| formula | space group | method | reflectance (450 nm) [%] | reflectance (550 nm) [%] | reflectance (633 nm) [%] | reflectance (650 nm) [%] |
|---|---|---|---|---|---|---|
| InRh5Mg4 | P4/mmm | DFT-r2SCAN | 51 | 54 | 57 | 57 |